DFT results

crystal & symmetry & functional & calculated largest spacing between adjacent energy levels near the Fermi level [eV] & calculated HOMO-LUMO energy gap ΔEHL [eV] \\
\hline
ordered Ga₀.₂₅Al₀.₇₅P₀.₂₅Sb₀.₇₅ & Amm2 & DFT-PBEsol & 0.219 & 0.219 \\